{"formula": "Ga2AlNAs2", "sg": "Imm2", "xc": "optB88-vdW", "remark": "doubtful: it includes the strain energy of another functional's geometry", "energy of formation [eV/atom]": -0.4}
{"formula": "rock-salt magnesium selenide", "sg": "Fm-3m", "case": "neutral Mg vacancy defect, Se-rich case, periodic cell with 54 atoms", "xc": "PET-OMat-S (machine-learned potential)", "defect formation energy [eV]": 0.5}
{"formula": "CrTaO4", "sg": "Cmmm", "case": "(010) surface, 6.6 Å film", "xc": "DFT (PBE)", "ionization energy [eV]": 4.9}
{"formula": "magnesium bromide", "case": "2D slab", "xc": "r2SCAN+D3(BJ)", "calculated band gap [eV]": 5.8}